Simulation summary

Compound	Space group	System	Functional	Remark	E$_f$ [eV]
GeSi$_2$N$_4$	Imma	neutral native N interstitial, 28-atom supercell, referenced to the pure elements	SevenNet-0 (machine-learned potential)	-	4.39
rock-salt CdS	-	neutral Cd vacancy defect, cadmium-rich, 32 atoms/cell	DFT-PBEsol	doubtful	2.57
In$_3$AlO$_6$	R3	neutral Al vacancy defect, 40-atom supercell, referenced to the pure elements	PET-OMat-S (machine-learned potential)	-	11.94
CoNiSi$_2$	Pmn2$_1$	neutral Ni-on-Si antisite defect (site 1 of 2), -1.5% biaxial epitaxial strain on (100) (ordered-phase indexing), 32-atom simulation cell, elemental phases as reference	MACE-MPA-0 (machine-learned potential)	-	1.95
half-Heusler TiPtGe	-	neutral Pt-on-Ti antisite defect, 24-atom supercell, referenced to the pure elements	PET-MAD-S 1.6 (machine-learned potential)	-	3.10
In$_2$SeS	R3m	neutral Se-on-S antisite defect, 28-atom supercell, referenced to the pure elements	optB88-vdW	doubtful: it includes the strain energy of another functional's geometry	0.42
KMgAs	Pmmn	neutral K vacancy defect, -3% biaxial epitaxial strain on (100) (ordered-phase indexing), 24-atom simulation cell, elemental phases as reference	MACE-MPA-0 (machine-learned potential)	-	1.15
Sb4SSeTe4	P1	neutral Se interstitial (Se(i)), 30 atoms per supercell, pure elements as reference	PET-OMAD-S+D3(BJ) (machine-learned potential)	-	1.25
B3NP2	Imm2	neutral P-on-B antisite (next to 2 N), 30-atom cell, from the pure elements	DFT-PBEsol	-	1.68
K$_3$Ta$_2$NbO$_9$	P4/mmm	neutral Ta vacancy defect, 30-atom supercell, referenced to the pure elements	DFT-PBEsol	doubtful	18.68
ZrTa2C3	P-3m1	neutral C vacancy (next to 3 Ta and 3 Zr), 24-atom cell, from the pure elements	PET-MAD-S 1.6 (machine-learned potential)	-	1.30
MnInAlO$_4$	Imma	neutral O vacancy defect (next to 2 Al, 1 In and 1 Mn), 28-atom supercell, referenced to the pure elements	DFT-PBE	not the ground state; doubtful: it includes the strain energy of another functional's geometry	4.57
MgCdZn4O6	P3m1	neutral O vacancy (site 3 of 6), 36-atom cell, from the pure elements	MACE-MPA-0 (machine-learned potential)	-	4.32
baddeleyite (ZrO$_2$)	-	neutral H in an interstitial position, zirconium-rich, 24 atoms/cell	DFT-PBEsol	doubtful: it includes the strain energy of another functional's geometry	1.75
TaMoSe$_2$Te$_2$	P$\bar{6}$m2	neutral native Te interstitial, 24-atom supercell, referenced to the pure elements	MACE-MPA-0 (machine-learned potential)	doubtful: it includes the strain energy of another functional's geometry	3.14
InGa$_4$AlSb$_6$	R3	neutral Sb vacancy defect (next to 4 Ga), 24-atom supercell, referenced to the pure elements	PBE+D3	doubtful: it includes the strain energy of another functional's geometry	2.64
ScInAlN3	P3m1	neutral In vacancy, 24-atom cell, from the pure elements	MACE-MPA-0 (machine-learned potential)	-	2.20
Ga$_5$Al$_2$PAs$_6$	R3m	neutral native P interstitial, 42-atom supercell, referenced to the pure elements	DFT (LDA)	-	3.01
WB	C2/c	neutral W vacancy defect, boron-rich, 32 atoms/cell	DFT (LDA)	-	0.87
CrMnO$_4$	Cmmm	neutral Mn vacancy defect, 24-atom supercell, referenced to the pure elements	PW91	doubtful: it includes the strain energy of another functional's geometry	6.52
YbC$_6$	P6$_3$/mmc	neutral Yb vacancy defect, carbon-rich, 56 atoms/cell	PET-OMat-S (machine-learned potential)	-	-0.51
CaNi$_2$P$_2$	I4/mmm	neutral Ca-on-Ni antisite defect, 25-atom supercell, referenced to the pure elements	DFT-PBEsol	-	2.61
MnBi$_2$Se$_4$	P$\bar{1}$	neutral Mn-on-Bi antisite defect (6-fold site), 28-atom supercell, referenced to the pure elements	DFT-PBEsol	not the ground state	0.49
SiGe	Imm2	neutral Si-on-Ge antisite defect (site 5 of 5), silicon-rich, 30 atoms/cell	DFT (LDA)	-	0.03
Cd$_2$SSe	R3m	neutral Se-on-S antisite defect, 28-atom supercell, referenced to the pure elements	DFT-PBE	-	0.01
SnPbSi$_4$Ge$_6$	Pm	neutral Ge vacancy defect (site 6 of 6), 24-atom supercell, referenced to the pure elements	DFT-PBE	-	2.08
HfTiO$_4$	P$\bar{4}$2$_1$m	neutral Li in an interstitial position, 24-atom supercell, referenced to the pure elements	PET-OMat-S (machine-learned potential)	-	-1.39
Pb4SnS2Se3	C2/m	neutral Pb vacancy (site 2 of 2), 30-atom cell, from the pure elements	DFT-PBE	-	1.80
sphalerite ZnTe	-	neutral O in an interstitial position, 32-atom supercell, referenced to the pure elements	DFT (LDA)	doubtful: it includes the strain energy of another functional's geometry	-1.00
BiSbSeTe$_2$	R3m	neutral Sb-on-Se antisite defect, 35-atom supercell, referenced to the pure elements	optB86b-vdW	doubtful: it includes the strain energy of another functional's geometry	0.93
SnPtSSe$_3$	P3m1	neutral Sn vacancy defect, 24-atom supercell, referenced to the pure elements	PBE+D3(BJ)	-	3.92
SnSi$_7$	Pm	neutral Sn vacancy defect, (001) biaxial strain ε = -1% (a {10-10} plane of the underlying hexagonal structure), 32 atoms per cell, tin-rich conditions	DFT-PBEsol	-	2.08